{"compound": "ordered Cd₀.₈Hg₀.₂S₀.₈Te₀.₂", "space_group": "No. 44", "system": "+2% biaxial strain in the (001) plane", "method": "PET-OMat-S (machine-learned potential)", "energy difference ΔE with respect to the unstrained lattice [meV per atom]": 3.028, "mean in-plane stress (negative in compression) [GPa]": 0.863}
{"compound": "CaZn₂Ag₂", "space_group": "No. 139", "method": "PET-OMat-S (machine-learned potential)", "V/N [Å³/atom]": 20.9}
{"compound": "Na₂LiN₉", "space_group": "No. 12", "method": "HSE06 hybrid DFT", "remark": "doubtful: it includes the strain energy of another functional's geometry", "mixing energy relative to LiN₃ and NaN₃ in the C2/m structure [meV per atom]": 7.558}
{"compound": "HgHf₂Ti", "space_group": "No. 123", "method": "TASK", "DOS within ~0.2 eV of EF [states/eV per atom]": 0.949, "average electron speed at the Fermi level [10⁵ m/s]": 2.804}
{"compound": "MgZrN₂", "space_group": "No. 166", "system": "at 15 GPa", "method": "DFT (PBEsol)", "V/N [Å³/atom]": 10.6}
{"compound": "ordered Ga₀.₅Al₀.₅BSb₂", "space_group": "No. 25", "system": "+2% biaxial strain in the (001) plane", "method": "r2SCAN meta-GGA", "lowest Γ-point phonon frequency excluding acoustic modes (imaginary reported as negative) [cm^-1]": 71.25}
{"compound": "LaPt₂Sn", "space_group": "No. 166", "method": "DFT (PBEsol)", "remark": "doubtful", "average electron speed at the Fermi level [10⁵ m/s]": 6.477}
{"compound": "Mg₂BeBN₃", "space_group": "No. 194", "method": "HSE06 hybrid DFT", "computed Eg [eV]": 4.27}
{"compound": "Sn2Te3", "space_group": "C2/m", "method": "rev-vdW-DF2", "V/N [Å³/atom]": 31.9}
{"compound": "VCo₃Al₂", "space_group": "No. 123", "method": "DFT (PBEsol)", "enthalpy of formation [eV per atom]": -0.45}
{"compound": "InNbO4", "space_group": "I-4m2", "method": "DD-r2SCANH", "computed minimum direct energy gap [eV]": 4.412}
{"compound": "Rb₂TlNO₄", "space_group": "No. 44", "method": "MACE-MPA-0 (machine-learned potential)", "enthalpy of formation [eV per atom]": -0.85}
{"compound": "GeSi₅", "space_group": "No. 44", "method": "r2SCAN meta-GGA", "V/N [Å³/atom]": 20.5}
{"compound": "Cu₃PS₄", "space_group": "No. 215", "system": "on the lattice of Cu3PSe4", "method": "DFT (PBEsol)", "DOS within ~0.2 eV of EF [states/eV per atom]": 0.315}
{"compound": "ScSb2O4Cl", "space_group": "P4/mmm", "method": "LDA (VWN)", "conduction-band effective mass [m_0]": 0.27}
{"compound": "NaAgCaPbCl₆", "space_group": "No. 146", "method": "DFT-LDA", "conduction-band effective mass [m_0]": 1.40}
{"compound": "InGaAl₄N₃P₃", "space_group": "No. 8", "system": "-3% uniaxial strain along [100]", "method": "r2SCAN+D4", "V/N [Å³/atom]": 15.4}
{"compound": "Na₂CdZrO₄", "space_group": "No. 82", "method": "r2SCAN meta-GGA", "conduction-band effective mass [m_0]": 0.55}
{"compound": "NbSbP2O10", "space_group": "P4mm", "system": "-0.8% biaxial strain in the (001) plane", "method": "PET-MAD-S 1.6 (machine-learned potential)", "V/N [Å³/atom]": 11.5}
{"compound": "AgHfVO₅", "space_group": "No. 15", "method": "HLE16", "average electronic part of the relative permittivity": 4.308, "long-wavelength index of refraction (isotropic average)": 2.076}
{"compound": "wurtzite ZnO", "system": "+3% shear strain between [1-100] and [11-20]", "method": "HSE06 hybrid DFT", "computed minimum direct energy gap [eV]": 2.471, "energy difference ΔE with respect to the unstrained lattice [meV per atom]": 1.536, "shear stress [GPa]": 1.376, "observed": "unstrained ZnO (adamantine, P63mc): band gap 3.3 eV (300 K)"}
{"compound": "ordered Ga₀.₈Al₀.₂Sb", "space_group": "No. 44", "method": "B3PW91", "computed minimum direct energy gap [eV]": 1.113, "observed": "Ga0.8Al0.2Sb (alloy, F-43m): band gap 0.94 eV (300 K, cast ingot, p-type 8.6e17 to 2.8e18 cm-3, optical)"}
{"compound": "ordered Ta₀.₅Nb₀.₅Co₂Al₃", "space_group": "No. 139", "method": "HSE06 hybrid DFT", "enthalpy of formation [eV per atom]": -0.40}
{"compound": "BaLa₂Ag", "space_group": "No. 99", "method": "DFT (PBEsol)", "compression modulus [GPa]": 25}
{"compound": "rutile SnO₂", "system": "-3.6% biaxial strain in the (100) plane", "method": "rigid-ion Morse (force field)", "remark": "without LO-TO splitting", "maximum zone-center phonon frequency (no LO-TO splitting) [cm^-1]": 888, "observed": "unstrained SnO2 (rutile, P42/mnm): highest zone-centre phonon 782 cm⁻¹ (single crystal, B2g)"}
{"compound": "ZnHfS₂O", "space_group": "No. 9", "method": "r2SCAN+D3(BJ)-ATM", "remark": "doubtful: the cell and its end members may not have kept one structure", "mixing energy relative to ZnHfO₃ and ZnHfS₃ in the R3c structure [meV per atom]": 5.289}
{"compound": "Ba₂MnO₂Cl₂", "space_group": "No. 139", "method": "rVV10", "remark": "not the ground state", "S-wave velocity of the polycrystalline material [km s⁻¹]": 2.276, "Debye temperature from elastic constants [K]": 275.3}
{"compound": "TaAgAl2", "space_group": "P4/mmm", "method": "PET-OMat-S (machine-learned potential)", "V/N [Å³/atom]": 16.8}
{"compound": "CaNi₂PdZn₂", "space_group": "No. 164", "method": "MACE-MPA-0 (machine-learned potential)", "remark": "without LO-TO splitting", "maximum zone-center phonon frequency (no LO-TO splitting) [cm^-1]": 205}
{"compound": "SrAuIn", "space_group": "No. 2", "method": "DFT (PBEsol)", "a-axis lattice constant [Å]": 4.672, "cell parameter along the b axis [Å]": 5.918, "unit-cell edge length c [Å]": 6.608, "ρ [g cm⁻³]": 8.512, "average nearest-neighbor distance [Å]": 2.939, "average bond length from In to its 10 closest atoms [Å]": 3.285}
{"compound": "B₅P₃AsSb", "space_group": "No. 160", "method": "r2SCAN meta-GGA", "enthalpy of formation [eV per atom]": -0.14}
{"compound": "MgCd3Zn3S7", "space_group": "R3m", "method": "r2SCAN meta-GGA", "ρ [g cm⁻³]": 4.138, "average nearest-neighbor distance [Å]": 2.396, "a-axis lattice constant [Å]": 3.972, "unit-cell edge length c [Å]": 68.93, "average distance from the S site to its 4 nearest neighbors [Å]": 2.445}